DFT results

r2SCAN+rVV10 predicts that tetragonal ZnMnIn4Se8 (space group No. 81) has a ΔE to next VB (same spin) of 0.01 eV.
r2SCAN+U predicts that monoclinic MnVO4 (space group No. 12) has a ΔE to next VB (same spin) of 0.00 eV.
r2SCAN+rVV10 gives monoclinic Tl2Y2UTe6 (space group No. 12) a ΔE to next VB (same spin) of 0.05 eV.
r2SCAN+U+rVV10 predicts that trigonal PbHgMnCl6 (space group No. 163) has a ΔE to next VB (same spin) of 0.07 eV.